Relaxed structures from a DFT study of Mo(acac)3 adsorbed on Mo(110) precovered with 11.4 Si per nm²

They can include metastable forms and reference structures, such as a clean host or a free molecule. Learned potentials proposed many of the starting structures, and made any amorphous part.

A slab (C15H21Mo101O6Si20, net moment 2.5 μB), relaxed in rev-vdW-DF2 with the first 50 atoms held:
163
Lattice="13.6343 0 0 -4.5448 12.8545 0 0 0 30" pbc="T T F"
Mo 0 0 6
Mo 2.727 0 6
Mo 5.454 0 6
Mo 8.181 0 6
Mo 10.907 0 6
Mo -0.909 2.571 6
Mo 1.818 2.571 6
Mo 4.545 2.571 6
Mo 7.272 2.571 6
Mo 9.998 2.571 6
Mo -1.818 5.142 6
Mo 0.909 5.142 6
Mo 3.636 5.142 6
Mo 6.363 5.142 6
Mo 9.089 5.142 6
Mo -2.727 7.713 6
Mo 0 7.713 6
Mo 2.727 7.713 6
Mo 5.454 7.713 6
Mo 8.181 7.713 6
Mo -3.636 10.284 6
Mo -0.909 10.284 6
Mo 1.818 10.284 6
Mo 4.545 10.284 6
Mo 7.272 10.284 6
Mo 0.909 1.286 8.226
Mo 3.636 1.286 8.226
Mo 6.363 1.286 8.226
Mo 9.089 1.286 8.226
Mo 11.816 1.286 8.226
Mo 0 3.856 8.226
Mo 2.727 3.856 8.226
Mo 5.454 3.856 8.226
Mo 8.181 3.856 8.226
Mo 10.907 3.856 8.226
Mo -0.909 6.427 8.226
Mo 1.818 6.427 8.226
Mo 4.545 6.427 8.226
Mo 7.272 6.427 8.226
Mo 9.999 6.427 8.226
Mo -1.818 8.998 8.226
Mo 0.909 8.998 8.226
Mo 3.636 8.998 8.226
Mo 6.363 8.998 8.226
Mo 9.089 8.998 8.226
Mo -2.727 11.569 8.226
Mo 0 11.569 8.226
Mo 2.727 11.569 8.226
Mo 5.454 11.569 8.226
Mo 8.181 11.569 8.226
Mo 4.545 2.546 10.449
Mo 7.275 2.548 10.447
Mo 9.994 2.55 10.444
Mo -1.812 5.149 10.436
Mo 0.913 5.134 10.432
Mo 3.642 5.146 10.433
Mo 6.365 5.137 10.419
Mo 9.095 5.143 10.435
Mo -0.003 7.722 10.428
Mo 2.721 7.706 10.438
Mo 5.45 7.713 10.434
Mo 8.179 7.716 10.42
Mo 10.902 7.708 10.434
Mo -3.636 10.309 10.449
Mo 4.548 10.304 10.446
Mo -0.001 0.002 10.46
Mo 2.726 0.001 10.457
Mo 10.909 0.009 10.46
Mo 1.817 2.549 10.454
Mo -0.905 2.561 10.467
Mo -0.909 10.305 10.452
Mo 1.815 10.295 10.466
Mo 7.268 10.305 10.45
Mo 3.633 12.844 10.46
Mo 0.911 12.851 10.461
Mo 0.034 3.892 12.647
Mo 2.782 3.871 12.625
Mo 5.502 3.864 12.608
Mo 8.219 3.883 12.631
Mo 10.927 3.865 12.606
Mo -0.9 6.441 12.65
Mo 7.271 6.429 12.615
Mo -1.872 8.981 12.627
Mo 0.873 8.963 12.642
Mo 3.613 8.982 12.607
Mo 6.326 8.974 12.638
Mo 9.046 8.989 12.604
Mo 0.882 1.277 12.67
Mo 3.608 1.266 12.675
Mo 6.337 1.253 12.657
Mo 9.052 1.262 12.665
Mo 11.79 1.276 12.684
Mo 1.809 6.418 12.654
Mo 4.551 6.42 12.676
Mo 9.994 6.432 12.684
Mo -2.699 11.59 12.673
Mo 0.024 11.579 12.663
Mo 2.755 11.573 12.698
Mo 5.491 11.593 12.661
Mo 8.204 11.596 12.665
Si 7.366 2.459 14.629
Si -0.995 10.378 14.648
Si 4.486 10.387 14.64
Si 4.748 2.349 14.664
Si 10.113 2.415 14.652
Si -0.753 2.455 14.674
Si 1.891 2.489 14.655
Si -1.357 4.939 14.683
Si 2.208 7.953 14.709
Si 1.618 10.425 14.676
Si 7.138 10.432 14.657
Si 9.798 10.505 14.662
Si 4.479 4.796 14.815
Si 9.808 4.832 14.849
Si 7.046 4.974 14.764
Si 7.528 7.899 14.754
Si 10.074 8.068 14.818
Si 1.997 4.941 14.86
Si -1.071 7.92 14.875
Si 4.687 7.976 14.854
H 3.867 12.777 16.022
C 8.393 0.027 17.123
H -0.109 6.396 17.083
H 5.783 0.675 17.279
H 8.261 1.095 17.344
H 4.815 12.527 17.506
H 3.469 0.545 17.733
H -1.621 11.703 17.652
C 2.736 12.065 17.696
H 0.784 5.01 17.797
C 1.432 12.57 17.762
C 0.446 6.039 17.967
H 5.9 7.405 18.077
O 3.058 10.869 18.088
H 3.101 5.48 18.162
C -1.041 12.431 18.246
C 1.573 6.968 18.273
C 2.885 6.513 18.435
O 1.238 8.22 18.383
C 0.36 11.92 18.391
H 5.419 5.76 18.563
H -0.264 6.061 18.811
C 5.36 6.819 18.841
C 3.945 7.307 18.901
O 0.499 10.862 19.124
H -1.525 12.504 19.23
O 3.78 8.488 19.405
Mo 2.133 9.683 19.41
H 5.866 6.991 19.801
O 2.911 10.983 20.785
O 1.325 8.739 21.035
C 2.807 11.028 22.069
H 7.715 0.266 22.304
C 1.386 9.009 22.294
H 4.604 12.103 22.489
C 3.531 12.169 22.723
C 2.084 10.099 22.831
H -0.42 8.04 22.892
H 1.028 7.036 23.032
C 0.641 8.055 23.182
H 3.397 12.176 23.811
H 2.065 10.233 23.91
H 0.725 8.323 24.241

A slab (C15H21Mo101O6Si20, net moment 2.5 μB), relaxed in rev-vdW-DF2 with the first 50 atoms held:
163
Lattice="13.6343 0 0 -4.5448 12.8545 0 0 0 30" pbc="T T F"
Mo 0 0 6
Mo 2.727 0 6
Mo 5.454 0 6
Mo 8.181 0 6
Mo 10.907 0 6
Mo -0.909 2.571 6
Mo 1.818 2.571 6
Mo 4.545 2.571 6
Mo 7.272 2.571 6
Mo 9.998 2.571 6
Mo -1.818 5.142 6
Mo 0.909 5.142 6
Mo 3.636 5.142 6
Mo 6.363 5.142 6
Mo 9.089 5.142 6
Mo -2.727 7.713 6
Mo 0 7.713 6
Mo 2.727 7.713 6
Mo 5.454 7.713 6
Mo 8.181 7.713 6
Mo -3.636 10.284 6
Mo -0.909 10.284 6
Mo 1.818 10.284 6
Mo 4.545 10.284 6
Mo 7.272 10.284 6
Mo 0.909 1.286 8.226
Mo 3.636 1.286 8.226
Mo 6.363 1.286 8.226
Mo 9.089 1.286 8.226
Mo 11.816 1.286 8.226
Mo 0 3.856 8.226
Mo 2.727 3.856 8.226
Mo 5.454 3.856 8.226
Mo 8.181 3.856 8.226
Mo 10.907 3.856 8.226
Mo -0.909 6.427 8.226
Mo 1.818 6.427 8.226
Mo 4.545 6.427 8.226
Mo 7.272 6.427 8.226
Mo 9.999 6.427 8.226
Mo -1.818 8.998 8.226
Mo 0.909 8.998 8.226
Mo 3.636 8.998 8.226
Mo 6.363 8.998 8.226
Mo 9.089 8.998 8.226
Mo -2.727 11.569 8.226
Mo 0 11.569 8.226
Mo 2.727 11.569 8.226
Mo 5.454 11.569 8.226
Mo 8.181 11.569 8.226
Mo 4.543 2.547 10.449
Mo 7.275 2.55 10.45
Mo 9.994 2.551 10.446
Mo -1.814 5.148 10.436
Mo 0.912 5.134 10.429
Mo 3.641 5.146 10.434
Mo 6.365 5.137 10.418
Mo 9.095 5.143 10.438
Mo -0.003 7.721 10.427
Mo 2.723 7.707 10.435
Mo 5.45 7.712 10.435
Mo 8.18 7.716 10.419
Mo 10.901 7.707 10.436
Mo -3.633 10.307 10.449
Mo 4.549 10.304 10.445
Mo 7.269 10.304 10.45
Mo 0.001 0.002 10.461
Mo 2.726 0 10.459
Mo 10.909 0.008 10.459
Mo 1.817 2.55 10.453
Mo -0.905 2.561 10.465
Mo -0.91 10.305 10.453
Mo 1.815 10.295 10.465
Mo 3.633 12.846 10.459
Mo 0.909 12.852 10.462
Mo 0.031 3.894 12.646
Mo 2.779 3.883 12.623
Mo 5.5 3.866 12.607
Mo 8.218 3.881 12.635
Mo 10.929 3.866 12.611
Mo -0.901 6.439 12.647
Mo 7.271 6.427 12.612
Mo -1.869 8.973 12.627
Mo 0.875 8.963 12.644
Mo 3.613 8.983 12.603
Mo 6.327 8.975 12.638
Mo 9.046 8.987 12.605
Mo 0.879 1.272 12.667
Mo 3.606 1.268 12.675
Mo 6.338 1.256 12.657
Mo 9.054 1.265 12.669
Mo 11.788 1.276 12.682
Mo 1.809 6.417 12.65
Mo 4.551 6.423 12.681
Mo 9.994 6.431 12.693
Mo -2.699 11.584 12.68
Mo 0.026 11.58 12.664
Mo 2.754 11.576 12.69
Mo 5.492 11.595 12.662
Mo 8.204 11.596 12.658
Si 1.866 2.524 14.62
Si 7.371 2.455 14.637
Si -0.959 10.336 14.637
Si 4.472 10.399 14.628
Si 4.755 2.348 14.661
Si -0.76 2.447 14.674
Si 10.122 2.407 14.662
Si -1.333 4.942 14.698
Si 2.222 7.936 14.701
Si 7.547 7.884 14.743
Si 1.638 10.417 14.677
Si 7.152 10.429 14.653
Si 9.773 10.515 14.665
Si 4.459 4.786 14.817
Si 7.02 4.978 14.755
Si 10.077 8.089 14.828
Si 9.827 4.82 14.86
Si 1.968 4.965 14.886
Si -1.075 7.884 14.886
Si 4.696 7.99 14.854
H -2.166 12.682 16.143
H 8.556 0.174 16.191
C 2.512 0.084 17.209
H 3.358 0.777 17.295
H 3.046 12.047 17.329
C 3.884 12.752 17.253
C 1.247 0.668 17.749
H -1.81 11.998 17.735
H 8.196 0.826 17.795
C 5.158 12.174 17.781
O -4.301 12.706 17.83
O 10.701 0.143 17.853
H 2.029 2.652 17.873
H -0.835 4.489 17.942
H 4.388 10.187 17.916
H 7.242 8.358 17.982
C 1.164 2.026 18.093
C 5.25 10.818 18.128
H 0.875 4.633 18.424
H 5.543 8.218 18.503
C 0.015 2.655 18.593
C 6.403 10.199 18.63
C -0.077 4.147 18.668
C 6.5 8.707 18.721
O 12.599 2.01 18.994
O 7.454 10.85 19.019
Mo 12.299 0.003 19.081
H -0.42 4.458 19.666
H 6.864 8.409 19.714
O -4.48 12.682 20.55
O 10.931 0.191 20.577
C 9.017 12.708 21.834
C 11.096 0.184 21.858
H 1.917 0.465 22.316
H -2.884 11.57 22.343
H 9.348 1.302 22.362
H 4.59 12.403 22.418
C 12.336 0.025 22.492
C -3.343 12.535 22.608
C 9.837 0.361 22.656
H 12.348 0.033 23.581
H 10.027 0.371 23.735
H -3.505 12.575 23.691

A slab (C15H21Mo101O6Si20, net moment 2.5 μB), relaxed in rev-vdW-DF2 with the first 50 atoms held:
163
Lattice="13.6343 0 0 -4.5448 12.8545 0 0 0 30" pbc="T T F"
Mo 0 0 6
Mo 2.727 0 6
Mo 5.454 0 6
Mo 8.181 0 6
Mo 10.907 0 6
Mo -0.909 2.571 6
Mo 1.818 2.571 6
Mo 4.545 2.571 6
Mo 7.272 2.571 6
Mo 9.998 2.571 6
Mo -1.818 5.142 6
Mo 0.909 5.142 6
Mo 3.636 5.142 6
Mo 6.363 5.142 6
Mo 9.089 5.142 6
Mo -2.727 7.713 6
Mo 0 7.713 6
Mo 2.727 7.713 6
Mo 5.454 7.713 6
Mo 8.181 7.713 6
Mo -3.636 10.284 6
Mo -0.909 10.284 6
Mo 1.818 10.284 6
Mo 4.545 10.284 6
Mo 7.272 10.284 6
Mo 0.909 1.286 8.226
Mo 3.636 1.286 8.226
Mo 6.363 1.286 8.226
Mo 9.089 1.286 8.226
Mo 11.816 1.286 8.226
Mo 0 3.856 8.226
Mo 2.727 3.856 8.226
Mo 5.454 3.856 8.226
Mo 8.181 3.856 8.226
Mo 10.907 3.856 8.226
Mo -0.909 6.427 8.226
Mo 1.818 6.427 8.226
Mo 4.545 6.427 8.226
Mo 7.272 6.427 8.226
Mo 9.999 6.427 8.226
Mo -1.818 8.998 8.226
Mo 0.909 8.998 8.226
Mo 3.636 8.998 8.226
Mo 6.363 8.998 8.226
Mo 9.089 8.998 8.226
Mo -2.727 11.569 8.226
Mo 0 11.569 8.226
Mo 2.727 11.569 8.226
Mo 5.454 11.569 8.226
Mo 8.181 11.569 8.226
Mo 4.544 2.546 10.449
Mo 7.275 2.547 10.446
Mo 9.994 2.549 10.444
Mo -1.815 5.149 10.433
Mo 0.912 5.133 10.431
Mo 3.642 5.146 10.433
Mo 6.365 5.138 10.418
Mo 9.093 5.144 10.434
Mo -0.003 7.723 10.427
Mo 2.721 7.706 10.438
Mo 5.449 7.713 10.436
Mo 8.179 7.717 10.422
Mo 10.901 7.709 10.436
Mo -3.635 10.309 10.449
Mo 4.549 10.303 10.446
Mo 0 0.003 10.461
Mo 2.727 0.002 10.458
Mo 10.911 0.009 10.46
Mo 1.818 2.549 10.454
Mo -0.904 2.562 10.467
Mo -0.908 10.305 10.453
Mo 1.816 10.295 10.466
Mo 7.269 10.305 10.451
Mo 3.634 12.845 10.46
Mo 0.91 12.852 10.46
Mo 0.031 3.892 12.646
Mo 2.78 3.874 12.625
Mo 5.504 3.866 12.603
Mo 8.218 3.883 12.629
Mo 10.921 3.862 12.599
Mo -0.901 6.441 12.643
Mo 7.27 6.43 12.615
Mo -1.871 8.982 12.631
Mo 0.873 8.96 12.648
Mo 3.612 8.983 12.609
Mo 6.327 8.976 12.64
Mo 9.047 8.99 12.608
Mo 0.883 1.28 12.672
Mo 3.609 1.27 12.679
Mo 6.34 1.255 12.655
Mo 9.053 1.261 12.668
Mo 11.792 1.277 12.689
Mo 1.809 6.415 12.651
Mo 4.549 6.418 12.679
Mo 9.993 6.43 12.689
Mo -2.697 11.592 12.671
Mo 0.027 11.58 12.663
Mo 2.755 11.574 12.691
Mo 5.493 11.594 12.661
Mo 8.207 11.597 12.665
Si 7.376 2.454 14.63
Si -0.995 10.387 14.649
Si 4.48 10.4 14.638
Si 4.768 2.341 14.663
Si 10.121 2.408 14.656
Si -0.754 2.466 14.681
Si 1.878 2.51 14.654
Si -1.381 4.954 14.66
Si 2.22 7.933 14.71
Si 1.633 10.418 14.672
Si 7.15 10.431 14.656
Si 9.81 10.503 14.662
Si 4.508 4.782 14.819
Si 7.069 4.973 14.769
Si 7.54 7.898 14.751
Si 4.708 7.985 14.849
Si 10.095 8.068 14.816
Si 9.799 4.816 14.854
Si 2.047 4.962 14.873
Si -1.034 7.919 14.873
H 8.136 0.178 16.121
C 3.621 12.809 17.204
H 0.351 4.876 17.321
H 3.504 11.724 17.323
H -0.252 6.56 17.509
H 5.907 11.422 17.587
H 7.32 0.483 17.666
C 9.448 0.441 17.794
H 7.776 5.929 17.902
C -0.224 5.559 17.962
H 11.045 6.892 17.999
C 5.987 12.433 17.99
H 9.156 12.352 17.988
O 9.489 1.709 18.08
C -1.591 5.016 18.222
H 8.134 10.904 18.178
C 10.925 5.854 18.313
H 8.752 7.359 18.326
O 11.98 3.729 18.394
C 8.472 6.349 18.649
C 8.372 11.885 18.608
C 7.179 12.79 18.638
C 9.66 5.444 18.758
H 0.31 5.626 18.927
O 11.876 1.042 19.293
O 9.431 4.283 19.286
Mo 10.639 2.654 19.421
H 7.934 6.391 19.608
H 8.787 11.767 19.62
O 9.435 1.717 20.781
O 11.601 3.411 21.059
C 9.455 1.708 22.07
C 11.399 3.229 22.32
H 7.401 1.222 22.39
H 3.942 12.682 22.367
C 8.391 0.868 22.714
C 10.383 2.418 22.845
H -0.254 3.69 22.973
H -1.384 5.047 23.051
C -1.289 3.964 23.225
H 8.448 0.892 23.808
H 10.306 2.338 23.928
H 12.157 3.751 24.283

A slab (C15H21Mo101O6Si20, net moment 2.5 μB), relaxed in rev-vdW-DF2 with the first 50 atoms held:
163
Lattice="13.6343 0 0 -4.5448 12.8545 0 0 0 30" pbc="T T F"
Mo 0 0 6
Mo 2.727 0 6
Mo 5.454 0 6
Mo 8.181 0 6
Mo 10.907 0 6
Mo -0.909 2.571 6
Mo 1.818 2.571 6
Mo 4.545 2.571 6
Mo 7.272 2.571 6
Mo 9.998 2.571 6
Mo -1.818 5.142 6
Mo 0.909 5.142 6
Mo 3.636 5.142 6
Mo 6.363 5.142 6
Mo 9.089 5.142 6
Mo -2.727 7.713 6
Mo 0 7.713 6
Mo 2.727 7.713 6
Mo 5.454 7.713 6
Mo 8.181 7.713 6
Mo -3.636 10.284 6
Mo -0.909 10.284 6
Mo 1.818 10.284 6
Mo 4.545 10.284 6
Mo 7.272 10.284 6
Mo 0.909 1.286 8.226
Mo 3.636 1.286 8.226
Mo 6.363 1.286 8.226
Mo 9.089 1.286 8.226
Mo 11.816 1.286 8.226
Mo 0 3.856 8.226
Mo 2.727 3.856 8.226
Mo 5.454 3.856 8.226
Mo 8.181 3.856 8.226
Mo 10.907 3.856 8.226
Mo -0.909 6.427 8.226
Mo 1.818 6.427 8.226
Mo 4.545 6.427 8.226
Mo 7.272 6.427 8.226
Mo 9.999 6.427 8.226
Mo -1.818 8.998 8.226
Mo 0.909 8.998 8.226
Mo 3.636 8.998 8.226
Mo 6.363 8.998 8.226
Mo 9.089 8.998 8.226
Mo -2.727 11.569 8.226
Mo 0 11.569 8.226
Mo 2.727 11.569 8.226
Mo 5.454 11.569 8.226
Mo 8.181 11.569 8.226
Mo 7.275 2.549 10.45
Mo 9.994 2.551 10.446
Mo -1.813 5.149 10.436
Mo 0.912 5.134 10.43
Mo 3.642 5.146 10.434
Mo 6.365 5.136 10.419
Mo 9.095 5.142 10.437
Mo -0.003 7.722 10.429
Mo 2.723 7.705 10.435
Mo 5.451 7.712 10.433
Mo 8.179 7.716 10.417
Mo 10.901 7.708 10.434
Mo -3.635 10.309 10.449
Mo 4.548 10.305 10.444
Mo 7.268 10.306 10.448
Mo 0 0.002 10.46
Mo 2.727 0 10.459
Mo 10.909 0.01 10.458
Mo 1.817 2.55 10.453
Mo 4.543 2.546 10.45
Mo -0.906 2.561 10.466
Mo -0.91 10.305 10.454
Mo 1.814 10.293 10.467
Mo 3.632 12.845 10.46
Mo 0.909 12.851 10.465
Mo 0.032 3.893 12.647
Mo 2.779 3.879 12.626
Mo 5.498 3.863 12.608
Mo 8.217 3.882 12.635
Mo 10.929 3.868 12.61
Mo -0.9 6.44 12.65
Mo 7.272 6.428 12.611
Mo -1.871 8.977 12.626
Mo 0.876 8.963 12.641
Mo 3.619 8.984 12.601
Mo 6.326 8.976 12.636
Mo 9.041 8.986 12.6
Mo 0.88 1.274 12.664
Mo 3.606 1.267 12.678
Mo 6.338 1.254 12.66
Mo 9.051 1.263 12.666
Mo 11.789 1.278 12.687
Mo 1.809 6.419 12.652
Mo 4.552 6.42 12.679
Mo 9.995 6.433 12.684
Mo -2.699 11.585 12.679
Mo 0.024 11.576 12.669
Mo 2.755 11.573 12.699
Mo 5.49 11.595 12.659
Mo 8.201 11.597 12.659
Si 1.872 2.51 14.634
Si 7.368 2.457 14.64
Si -0.96 10.332 14.648
Si 4.474 10.4 14.64
Si 4.753 2.341 14.67
Si -0.74 2.439 14.676
Si 10.097 2.428 14.65
Si -1.326 4.929 14.702
Si 7.008 4.982 14.749
Si 2.249 7.94 14.688
Si 1.633 10.411 14.683
Si 7.135 10.441 14.651
Si 9.775 10.502 14.652
Si 4.456 4.782 14.817
Si 7.491 7.895 14.761
Si 10.029 8.07 14.826
Si 9.83 4.844 14.853
Si 1.969 4.953 14.879
Si -1.136 7.886 14.88
Si 4.713 7.989 14.851
H 3.656 12.771 16.148
H -1.903 12.766 16.257
H 5.242 12.745 16.995
C 8.703 0.016 17.121
H 0.23 6.848 17.145
C 2.295 0.003 17.302
H 1.78 0.965 17.412
H 8.513 1.046 17.474
H -2.953 12.028 17.47
H 1.859 6.73 17.814
O 2.302 11.724 18.022
C 0.795 6.756 18.092
C 3.579 11.911 18.11
C -1.08 12.728 18.224
O -0.583 11.542 18.332
O 0.981 9.075 18.498
H 0.51 5.817 18.581
H 3.498 1.956 18.704
C 3.964 0.993 18.912
C 0.515 7.952 18.942
H 5.467 11.473 19.002
C 4.393 11.311 19.085
Mo 1.036 10.899 19.375
C 4.968 0.954 19.885
C -0.234 7.832 20.123
C 3.934 10.54 20.156
H 4.837 3.083 20.262
O 1.024 12.726 20.269
H 6.476 2.377 20.385
H -0.604 6.841 20.38
O 2.682 10.328 20.416
C 5.407 2.205 20.586
O -0.183 10.111 20.804
H 5.936 10.157 20.886
C -0.566 8.89 20.979
H 4.775 8.81 21.077
C 4.895 9.904 21.116
H 5.302 2.077 21.674
H -2.331 9.274 22.117
H 4.656 10.218 22.143
C -1.421 8.66 22.191
H -1.704 7.608 22.304
H -0.881 8.994 23.089

A slab (C15H21Mo101O6Si20, net moment 2.8 μB), relaxed in rev-vdW-DF2 with the first 50 atoms held:
163
Lattice="13.6343 0 0 -4.5448 12.8545 0 0 0 30" pbc="T T F"
Mo 0 0 6
Mo 2.727 0 6
Mo 5.454 0 6
Mo 8.181 0 6
Mo 10.907 0 6
Mo -0.909 2.571 6
Mo 1.818 2.571 6
Mo 4.545 2.571 6
Mo 7.272 2.571 6
Mo 9.998 2.571 6
Mo -1.818 5.142 6
Mo 0.909 5.142 6
Mo 3.636 5.142 6
Mo 6.363 5.142 6
Mo 9.089 5.142 6
Mo -2.727 7.713 6
Mo 0 7.713 6
Mo 2.727 7.713 6
Mo 5.454 7.713 6
Mo 8.181 7.713 6
Mo -3.636 10.284 6
Mo -0.909 10.284 6
Mo 1.818 10.284 6
Mo 4.545 10.284 6
Mo 7.272 10.284 6
Mo 0.909 1.286 8.226
Mo 3.636 1.286 8.226
Mo 6.363 1.286 8.226
Mo 9.089 1.286 8.226
Mo 11.816 1.286 8.226
Mo 0 3.856 8.226
Mo 2.727 3.856 8.226
Mo 5.454 3.856 8.226
Mo 8.181 3.856 8.226
Mo 10.907 3.856 8.226
Mo -0.909 6.427 8.226
Mo 1.818 6.427 8.226
Mo 4.545 6.427 8.226
Mo 7.272 6.427 8.226
Mo 9.999 6.427 8.226
Mo -1.818 8.998 8.226
Mo 0.909 8.998 8.226
Mo 3.636 8.998 8.226
Mo 6.363 8.998 8.226
Mo 9.089 8.998 8.226
Mo -2.727 11.569 8.226
Mo 0 11.569 8.226
Mo 2.727 11.569 8.226
Mo 5.454 11.569 8.226
Mo 8.181 11.569 8.226
Mo 8.183 0.009 10.43
Mo 4.544 2.546 10.447
Mo 7.271 2.55 10.443
Mo -1.816 5.147 10.439
Mo 0.912 5.136 10.436
Mo 3.63 5.125 10.413
Mo 6.369 5.139 10.428
Mo 9.088 5.141 10.434
Mo -0.001 7.714 10.434
Mo 5.442 7.713 10.427
Mo 8.175 7.706 10.43
Mo 10.901 7.706 10.431
Mo -3.636 10.31 10.44
Mo 7.279 10.306 10.441
Mo 0.912 12.848 10.448
Mo 0.001 0.008 10.459
Mo 2.731 0.002 10.453
Mo 10.913 0.003 10.466
Mo 1.813 2.547 10.46
Mo 9.996 2.552 10.451
Mo 12.727 2.559 10.467
Mo 2.721 7.717 10.456
Mo -0.897 10.29 10.456
Mo 1.822 10.282 10.473
Mo 4.55 10.296 10.453
Mo 2.783 3.875 12.639
Mo 5.504 3.853 12.616
Mo 8.218 3.874 12.633
Mo 10.929 3.867 12.62
Mo -0.909 6.434 12.646
Mo 4.543 6.382 12.608
Mo -1.877 8.991 12.619
Mo 6.351 8.974 12.59
Mo 9.063 8.985 12.597
Mo -2.714 11.606 12.642
Mo 2.75 11.603 12.649
Mo 5.492 11.604 12.635
Mo 0.883 1.285 12.677
Mo 3.605 1.279 12.674
Mo 6.337 1.269 12.655
Mo 9.058 1.282 12.663
Mo 11.797 1.284 12.693
Mo 0.033 3.901 12.651
Mo 1.829 6.401 12.668
Mo 7.257 6.423 12.683
Mo 9.989 6.423 12.673
Mo 0.851 8.939 12.719
Mo 3.643 9.003 12.725
Mo -0.012 11.609 12.66
Mo 8.199 11.59 12.688
Si 1.54 10.564 14.513
Si 5.192 7.674 14.648
Si 2.411 7.847 14.641
Si -1.118 10.471 14.65
Si 6.966 10.525 14.645
Si 9.862 10.452 14.628
Si 4.338 10.62 14.584
Si 4.749 2.332 14.671
Si 7.423 2.374 14.655
Si 10.139 2.389 14.674
Si -0.755 2.486 14.677
Si 1.922 2.471 14.675
Si -1.329 4.955 14.704
Si 4.567 4.848 14.802
Si 7.167 4.837 14.836
Si 9.814 4.834 14.846
Si -0.882 8.007 14.83
Si 10.212 8.002 14.773
Si 7.612 8.088 14.767
Si 2.082 4.96 14.894
O 3.716 10.526 16.206
C 2.261 10.151 16.288
H 13.122 0.133 16.536
C 2.169 8.638 16.493
H 1.097 8.351 16.592
H 1.656 12.039 17.173
H 0.475 10.708 17.312
C 1.546 10.961 17.361
H 3.42 6.082 17.605
C 8.672 12.627 17.576
H 7.753 6.849 17.747
C 2.875 8.13 17.679
O 6.508 11.702 17.669
C 7.777 11.441 17.764
H -3.908 12.388 17.766
H 1.687 6.334 17.852
O 6.29 8.901 17.885
H 9.319 7.689 18
C 7.569 8.967 18.027
C 8.308 10.165 17.984
Mo 4.954 10.439 18.04
H 8.733 2.012 18.145
C 2.68 6.72 18.124
H 9.392 10.083 18.058
H 12.891 0.598 18.226
C 8.26 7.659 18.288
O 3.641 8.867 18.372
H 1.913 10.74 18.373
O 3.979 12.202 18.402
H 7.192 1.532 18.861
C 8.273 1.594 19.057
H 2.856 6.637 19.204
C 8.833 0.224 19.294
H 8.194 7.436 19.367
H 8.459 2.274 19.896
O 5.627 10.515 19.957
C 5.087 12.802 20.418
C 5.662 11.561 20.72
H 9.782 0.753 21.134
H 7.437 11.066 21.797
C 6.397 11.353 22.013
H 5.941 10.517 22.564
H 6.391 12.25 22.642
